First-principles data

Al4P2AsSb (Pmm2) / GFN1-xTB (tight binding) / bulk modulus 70 GPa